{"compound": "Mg2SnS4", "space_group": "I-42m", "method": "r²SCAN", "compression modulus [GPa]": 31}
{"compound": "PbSn2Ti3Zr3", "space_group": "P-62m, #189", "method": "PET-OMat-S (machine-learned potential)", "compression modulus [GPa]": 106}
{"compound": "cadmium ferrite", "space_group": "Imma, #74", "method": "HSE06", "compression modulus [GPa]": 177}
{"compound": "IrAsTe", "space_group": "Pca21", "method": "PBEsol", "compression modulus [GPa]": 157}
{"compound": "BaNbP2", "space_group": "R-3m, #166", "method": "PET-OMat-S (machine-learned potential)", "compression modulus [GPa]": 78}
{"compound": "AlAs6Be2GaSi2", "space_group": "P1, #1", "method": "MACE-MPA-0 (machine-learned potential)", "compression modulus [GPa]": 74}
{"compound": "AgCo2Cu2", "space_group": "R-3m, #166", "method": "EAM (force field)", "compression modulus [GPa]": 138}
{"compound": "Ag2Au", "space_group": "P-3m1", "method": "PET-OMat-S (machine-learned potential)", "compression modulus [GPa]": 101}
{"compound": "BGaN2", "space_group": "R3m, #160", "method": "r²SCAN", "compression modulus [GPa]": 251}
{"compound": "CNTiZr", "space_group": "P4/mmm, #123", "method": "PBEsol", "compression modulus [GPa]": 263}
{"compound": "AgAl3Pr", "space_group": "I4mm, #107", "method": "PET-OMat-S (machine-learned potential)", "compression modulus [GPa]": 77}
{"compound": "Y2SnTe4", "space_group": "P-1", "system": "P-1 order", "method": "PET-OMAD-S (machine-learned potential)", "compression modulus [GPa]": 33}
{"compound": "C4Ti5", "space_group": "I4/m, #87", "method": "MACE-MPA-0 (machine-learned potential)", "compression modulus [GPa]": 230}
{"compound": "bct tin", "space_group": "I4/mmm, #139", "method": "PBEsol", "compression modulus [GPa]": 56, "lab value": "bulk modulus = 56.65 GPa (body-centered tetragonal, high-pressure phase, extrapolated to zero pressure, diamond anvil XRD)"}
{"compound": "Fe5GaMn2", "space_group": "I4/mmm, #139", "method": "PBEsol", "compression modulus [GPa]": 193}
{"compound": "Al4Co2Cu", "space_group": "C2/m, #12", "method": "PET-OMat-S (machine-learned potential)", "compression modulus [GPa]": 108}
{"compound": "NiAgCu2Al6", "space_group": "P3m1", "method": "PET-OMat-S (machine-learned potential)", "compression modulus [GPa]": 105}
{"compound": "Al5Zn", "space_group": "Pmma", "method": "MACE-MPA-0 (machine-learned potential)", "compression modulus [GPa]": 74}
{"compound": "BiFe2LaO6", "space_group": "Pmn2_1, #31", "method": "MACE-MPA-0 (machine-learned potential)", "compression modulus [GPa]": 152}
{"compound": "C2CaCoNi", "space_group": "I-4m2, #119", "method": "HSE06", "compression modulus [GPa]": 131}
{"compound": "Ag2CdGeSeTe3", "space_group": "Ama2", "method": "PET-OMat-S (machine-learned potential)", "compression modulus [GPa]": 39}
{"compound": "GeNbPt", "space_group": "Pnma, #62", "method": "PET-MAD-S 1.6 (machine-learned potential)", "compression modulus [GPa]": 193}
{"compound": "Fe2GeZr", "space_group": "Fm-3m, #225", "method": "r²SCAN", "compression modulus [GPa]": 206}
{"compound": "TlNa4Cl5", "space_group": "Immm", "method": "PBEsol", "compression modulus [GPa]": 24}
{"compound": "Hg7S5SeTe", "space_group": "R3m, #160", "method": "PET-OMat-S (machine-learned potential)", "compression modulus [GPa]": 44}
{"compound": "Cu3In2", "space_group": "R-3m, #166", "method": "PET-OMat-S (machine-learned potential)", "compression modulus [GPa]": 73}
{"compound": "AuPSr2", "space_group": "R3m, #160", "method": "PET-OMat-S (machine-learned potential)", "compression modulus [GPa]": 27}
{"compound": "InGaSe2", "space_group": "P3m1", "method": "HSE06+D3", "compression modulus [GPa]": 19}
{"compound": "Ge3Hg4Sr", "space_group": "P4/mmm, #123", "method": "HSE06", "compression modulus [GPa]": 49}
{"compound": "HfNScTi", "space_group": "P-3m1, #164", "method": "PET-MAD-S 1.6 (machine-learned potential)", "compression modulus [GPa]": 124}
{"compound": "AsBrSr2", "space_group": "R-3m, #166", "method": "HISS", "compression modulus [GPa]": 30}
{"compound": "CaIn2Sb", "space_group": "P4/mmm, #123", "method": "r²SCAN", "compression modulus [GPa]": 38}